Calculated properties

Compound & Space group & System & Method & Remark & Result \\
\hline
N at the coincidence-site-lattice (CSL) interface of Cu(111) and trigonal Ta$_{2}$N(0001) with Ta termination & - & one solute atom per 0.72 nm², with Ta$_{2}$N strained -1.2% and -1.2% to fit a 13:9 surface-cell match at 13.9° rotation & PBEsol & the same calculation in r2SCAN missed its lab check; an idealized interface, with no sites tried inside the Ta2N; the conductor would break within itself first & Rice-Wang change in work of separation per solute atom, solute on the Cu fracture surface (negative if embrittling) 1.84 eV \\
(CH3)3CN adsorbed on Si-terminated TaSi2(10-12) & - & - & r2SCAN+rVV10//rev-vdW-DF2 & the same calculation in rev-vdW-DF2 missed its lab check & formation energy E$_{f}$ with respect to gaseous CH$_{4}$, NH$_{3}$ and H$_{2}$ 1.88 eV \\
HF attack on a Si(OH)$_{3}$-NHCH$_{3}$ cluster representing SiCN with Si–N bond rupture in aqueous medium & - & microsolvated by 3 extra waters, 1 mol/L etchant, associative route & ωB97M-V/SMD//B3LYP-D4 & this method missed its lab check; ωB97M-V's Si-N barriers are far below those from measured etch rates & ΔE‡_elec(gas) contribution to ΔG‡ (25 °C) 95.8 kJ mol⁻¹; implicit-solvent correction to the activation free energy at 25 °C -61.4 kJ mol⁻¹; ΔZPE‡ at 25 °C -10.5 kJ mol⁻¹; thermal enthalpy term in the activation free energy at 25 °C 1.4 kJ mol⁻¹; −TΔS‡ at 25 °C -4.3 kJ mol⁻¹ \\
H-covered Ru(0001) (θ = 1 ML, fcc sites) & - & surface Ru atom (bonded to 3 H and 9 Ru, and to P of the adsorbate; 0.3 Å above the adsorbate-free surface's top heavy atom) beside intact adsorbed PH3, adsorbate coverage of 0.99 per nm² & PBEsol ΔSCF on r2SCAN+rVV10 geometries & its lab check passed, but had no case like this & Ru 3d5/2 core-level binding energy relative to E$_{F}$ (calibrated against one experimental peak) 279.96 eV; Ru 3d5/2 relative binding energy (substrate line set to zero) -0.03 eV \\
Si(001)-(2×1):H surface (termination intact outside the sites involved) & - & band of the antisymmetric C-H stretch of CH3 bonded to Ge (2 modes per cell) at the reacting site after the step SiH3CH3(g) → SiH3* + CH3* (at neighbouring atoms of two dimers in one row (bare Ge and bare Ge)), 2.4 nm² supercell & rev-vdW-DF2 & the product may have lower forms & intensity-weighted harmonic frequency ΣI_iω_i/ΣI_i 3038 1/cm \\
cubic Y$_{2}$O$_{3}$ & No. 206 & Y-site Ir (IrY), at the 8a Wyckoff position with 6 O nearest neighbours, average distance 2.28 Å & DD-RSH-CAM & - & zero-phonon energy for electron capture at a centre of charge +1 3.64 eV; structural relaxation energy after a defect of charge +1 captures an electron 1.06 eV; average phonon energy ⟨ħω⟩ for electron trapping at a defect of charge +1 72 meV; lower bound on the HR factor for electron capture at charge +1 14.8; classical electron capture barrier ΔE$_{b}$ (initial charge +1) 1.57 eV; photoluminescence peak energy for radiative recombination of a conduction-band electron with the defect in charge state +1 2.58 eV \\
freestanding ZrO$_{2}$ membrane with (111) faces and 5 cation layers, derived from the monoclinic P21/c polymorph & - & bare slab, in-plane cell relaxed, areas from the unrelaxed cell & r2SCAN on r2SCAN+rVV10 geometries & not checked against measurements & specific surface energy (mean of both faces) 1.29 J/m²; energy with respect to the bulk monoclinic (P21/c) phase 398.3 meV per cation; unsigned vacuum potential jump ΔV$_{vac}$ between opposite faces 0.00 eV \\
reaction B2* → 2 B* on Ru/Si-terminated CsCl-type RuSi(110) & - & - & harmonic transition-state theory on rev-vdW-DF2 & this method missed its lab check on barriers & log10 of the forward rate constant in s⁻¹ at 200 °C 6.6; log10 of the forward rate constant in s⁻¹ at 300 °C 7.7; log10 of the forward rate constant in s⁻¹ at 400 °C 8.5; log10 of the site-normalized backward rate constant in s⁻¹ at unit coverages, 300 °C 11.0 \\
cleavage of hydrogen from surface-bound SiH$_{2}$CH$_{3}$, with SiHCH$_{3}$ and H both staying adsorbed, on Mo$_{5}$Si$_{3}$(110) terminated by silicon & - & - & RPBE//rev-vdW-DF2 & not checked against measurements & ΔE$_{rxn}$ (species adsorbed separately) -0.03 eV \\
cleavage of surface-bound SiBr into bromine and silicon adatoms on the Si-terminated (111) face of TiSi$_{2}$ in the C54 structure & - & - & optB88-vdW//rev-vdW-DF2 & the same calculation in rev-vdW-DF2 missed its lab check & activation energy from the adsorbed reactant 0.22 eV \\
Heusler Rh$_{2}$CuSn & - & - & TASK & not checked against measurements & ballistic conductance per unit area across the (001) plane 0.578 ×10¹⁵ S/m²; ballistic conductance per unit area across the (110) plane 0.527 ×10¹⁵ S/m²; ballistic conductance per unit area across the (111) plane 0.546 ×10¹⁵ S/m²; average Sharvin conductance per unit area over all plane orientations 0.547 ×10¹⁵ S/m² \\
RhAl & No. 221 & APB on (110), nominal translation 1/2[1-11], laterally offset from the ideal structure, under equibiaxial in-plane compressive strain of 2% & PBEsol on r2SCAN geometries & the same calculation in r2SCAN missed its lab check & fault energy per unit area 643 mJ/m² \\